Simulation summary

When tetragonal TiNbV (space group No. 129) is calculated with DFT (r2SCAN), the elastic constant C$_{11}$ is 203 GPa, the elastic constant C$_{12}$ is 85.2 GPa, the elastic constant C$_{13}$ is 93.1 GPa, the elastic constant C$_{33}$ is 200 GPa, the elastic constant C$_{44}$ is 19.2 GPa and the elastic constant C$_{66}$ is 47.4 GPa.

When triclinic Ag$_4$B$_9$Se$_9$ (space group No. 2) is calculated with DFT (r2SCAN), the mean Bader effective charge Q$_B$ of Ag is 0.35 e, the mean Bader effective charge Q$_B$ of B is 0.47 e and the mean Bader effective charge Q$_B$ of Se is -0.62 e.